First-principles data

r²SCAN gives an O atom (bonded to 3 In; 3.35 Å from the defect) at an O vacancy holding two H (charge +2; as one H on metal and a hydroxyl; the missing O was bonded to 3 In and 1 Zn; nearest metals In at 2.1 Å, In at 2.2 Å, Zn at 2.7 Å, In at 2.7 Å and Zn at 2.9 Å) in a-InGaZnO (In:Ga:Zn = 3:1:1) (remark: such values missed their lab check; a learned potential made the glass) an electric quadrupole coupling constant C_Q of the O-17 nucleus of 5.09 MHz and a quadrupole asymmetry parameter η of 0.53.
rev-vdW-DF2 predicts that the reaction ScBr3* + Al* → ScBr2* + AlBr* on Al/Sc-terminated Al3Sc(111) precovered with 16.4 Al per nm² (slab area 1.16 × 10⁻¹⁴ cm² per cell) (remark: this method missed its lab check on clean surfaces' barriers; the surface itself rearranges; the layer rearranges into a lower form than its reference) has a ΔE_TS relative to the clean surface (gas-phase reference for both) of 0.20 eV.